Computed values

compound  symmetry  functional  result
TaSiTe  P4/nmm, no. 129  r2SCAN+rVV10  E_exfol 27.4 meV Å⁻²; per-atom exfoliation energy 56 meV/atom; monolayer density of states at the Fermi level 0.39 per eV per atom; work function of the layer 4.34 eV; single-layer thickness (outermost atoms, center to center) 6.82 Å
SbBO3  Cc, no. 9  r2SCAN+rVV10  E_exfol 28.5 meV Å⁻²; per-atom exfoliation energy 123 meV/atom; exfoliation energy E_exf with the layer frozen at its bulk geometry 45.1 meV Å⁻²; vacuum level shift ΔE_vac across the layer 2.18 eV
Sb2S6O21  P-1, no. 2  r2SCAN+rVV10  E_exfol 22.1 meV Å⁻²; per-atom exfoliation energy 24 meV/atom; monolayer ionization energy 9.19 eV
PtCr2Te6  P-31m  r2SCAN+rVV10  E_exfol 23.2 meV Å⁻²; per-atom exfoliation energy 104 meV/atom; exfoliation energy E_exf with the layer frozen at its bulk geometry 34.1 meV Å⁻²; exfoliation energy relative to a lower-energy bulk stacking 23.9 meV Å⁻²; monolayer density of states at the Fermi level 0.27 per eV per atom